Simulation summary

hexagonal Ga$_{2}$Co$_{3}$Ho (P6/mmm, no. 191); r²SCAN; elastic constant (C11) 220 GPa; elastic constant (C12) 105 GPa; elastic constant (C13) 84.7 GPa; elastic constant (C33) 230 GPa; elastic constant (C44) 59.6 GPa